{"formula": "the reaction Ru(Me-amd)2(CO)2* → Ru(Me-amd)2(CO)* + CO* on Al-terminated RuAl(100) precovered with 22.3 Ru per nm²", "case": "1.61 nm² cell, Me-amd: N,N'-dimethylacetamidinate", "xc": "rev-vdW-DF2", "remark": "the program warned about an electronic state; the search may have missed a lower arrangement of the layer", "Ru–C distance in the transition state, breaking bond [angstrom]": 2.45, "imaginary frequency of the transition state (magnitude, rigid slab) [cm⁻¹]": 171, "transition-state net Bader charge of the adsorbate [e]": -1.07, "ZPE difference between transition state and initial state [eV]": 0.00}
{"formula": "reaction Ru(C6H6)(chd)* → Ru(chd)* + C6H6* on Ru(10-15) precovered with 1.2 chd per nm²", "case": "1.69 nm² cell, chd: 1,3-cyclohexadiene", "xc": "rev-vdW-DF2", "remark": "DFT didn't follow the whole path", "Ru–C distance in the transition state, breaking bond [angstrom]": 2.38, "imaginary frequency of the transition state (magnitude, rigid slab) [cm⁻¹]": 209, "transition-state net Bader charge of the adsorbate [e]": -0.50, "ZPE difference between transition state and initial state [eV]": -0.02}